Calculated properties

compound, system, theory, spin-up minus spin-down electron count in the atom's Voronoi cell [electrons]
alpha-quartz silica, "(Ga_Si–C_Si) defect complex, charge 0, spin 1/2, about C1 symmetry, nucleus: Si with 4 O at 1.60 to 1.66 Å, 1.66 Å from the atom with the most spin", DD-PBE0 on HSE06 geometries, -0.001